{"formula": "ScInAlN₃ (scandium indium aluminum nitride)", "sg": "P3m1", "xc": "GGA-PBEsol", "formation energy [eV/atom]": -1.01}
{"formula": "Ca3AsCl3", "sg": "Pm-3m", "xc": "PET-MAD-S 1.6 (machine-learned potential)", "formation energy [eV/atom]": -2.32}
{"formula": "Al1 Ge1 H1 Sr1", "sg": "P3m1", "xc": "GGA-PBEsol", "formation energy [eV/atom]": -0.55}
{"formula": "TiVGe2", "sg": "P4/mmm", "xc": "GGA-PBEsol", "formation energy [eV/atom]": -0.23}